Calculated properties

Q: What does HSE06 give for the (100) surface of Ag$_{2}$RhZn$_{5}$ (space group I4/mmm) (slab thickness = 9.8 Å)?
A: The density of states N(E) averaged over approximately E$_{F}$ ± 0.2 eV is 0.195 states/eV per atom.

Q: What does LAK give for GaInNb$_{2}$O$_{8}$ (space group P2) (remark: doubtful: it includes the strain energy of another functional's geometry)?
A: The formation energy is -2.55 eV/atom.

Q: What does r2SCAN give for the (110) surface of CoMn$_{2}$V (space group Fm$\bar{3}$m) (slab thickness = 8.0 Å) (remark: doubtful)?
A: The surface energy σ is 2.14 J m-2.

Q: What does HSE06 give for MoTaW$_{2}$ (space group Immm)?
A: The density of states N(E) averaged over approximately E$_{F}$ ± 0.4 eV is 0.345 states/eV per atom.

Task: estimate the PBEsol result for B$_{4}$FeMn$_{3}$ (space group Pc).
Answer: formation energy -0.52 eV/atom

Task: estimate the r2SCAN result for the (010) surface of barium metastannate (BaSnO$_{3}$) (space group C2/c) (slab thickness = 10.4 Å).
Answer: EA 2.27 eV
As measured, BaSnO3 (Pm-3m) has an electron affinity of 3.91 eV.

Task: estimate the r2SCAN result for the (101) surface of Ca$_{2}$Rh (space group I4/mcm) (slab thickness = 4.6 Å).
Answer: electron work function 2.86 eV

Task: estimate the optB88-vdW result for the (010) surface of IrIn2BiO8 (space group Cmmm) (6.9 Å film) (remark: not the ground state).
Answer: density of states N(E) averaged over approximately E$_{F}$ ± 0.2 eV 0.233 states/eV per atom, near-E$_{F}$ spin polarization 36.24 % and highest spin magnetic moment among all atomic sites 0.843 Bohr magnetons

Q: What does LDA give for Li2PbGeS3Se (space group Cm)?
A: The relative permittivity ε$_{r}$ (electronic contribution, averaged over directions) is 8.448 and the long-wavelength refractive index n$_{∞}$ averaged over polarisation directions is 2.906.

Q: What does r2SCAN give for the (11$\bar{2}$0) surface of Cs$_{2}$S$_{3}$TeY$_{2}$ (space group P3m1) (slab thickness = 10.3 Å)?
A: The EA is 1.90 eV.

Q: What does HSE06 give for MgY3Ag4 (space group P4/mmm)?
A: The density of states N(E) averaged over approximately E$_{F}$ ± 0.4 eV is 0.593 states/eV per atom.

Q: What does HSE06 give for Ba2InSbO6 (space group Fm-3m)?
A: The theoretical widest gap in the density of states around E$_{F}$ is 2.556 eV and the theoretical occupied-unoccupied gap is 2.556 eV.